First-principles data

| Crystal | Symmetry | System | Functional | Result |
|---|---|---|---|---|
| Y3Sc2InP6 | P3m1 | point defect P(Y) (q = 0) (site 3 of 3), cell size N_atoms = 48 | DFT-PBEsol | density of states within about 0.4 eV of the Fermi level 0.213 states/eV per atom |
| CoIr3 | Pm-3m | - | DFT (r2SCAN) | density of states within about 0.4 eV of the Fermi level 1.389 states/eV per atom; shear modulus (Hill average) 207.1 GPa; Young's modulus (Hill average) 519.4 GPa; energy of mixing from Ir and Co in the Fm-3m structure 120.0 meV/atom; Poisson's ratio (Hill average) 0.254; longitudinal speed of sound in a polycrystal 5.638 km/s |